First-principles data

formula & system & theory & d$_{min}$(F_ads···Si_surf), nonbonded [Å] & largest change in tungsten-fluorine bond length on adsorption [Å] \\
\hline
WF6 adsorbed on α-cristobalite SiO2(101) with 4.9 F per nm² & coverage 0.61 per nm², intact & r2SCAN+rVV10 & 3.21 & 0.014 \\